Simulation summary

Within MACE-MPA-0 (machine-learned potential), the (010) ScPtGaAl surface (#36) (9.7 Å film) is found to have a γ_surf of 1.30 J m⁻².
A silver dopant on a nickel site (12-fold site) in TiNi5Si (#123) (1 in 20) was studied in optB86b-vdW (remark: doubtful: it includes the strain energy of another functional's geometry), where its ΔE_sub equals 1.69 eV.
ScCo6Ge4Si2 (#191) was studied in LDA, where its calculated E_gap equals 0.00 eV.
the (010) Sc2HfNiCu2Al3 surface (#38) (6.0 Å film) was studied in PBEsol, where its mean density of states in a window of roughly ±0.2 eV centred on EF equals 1.016 states/eV per atom.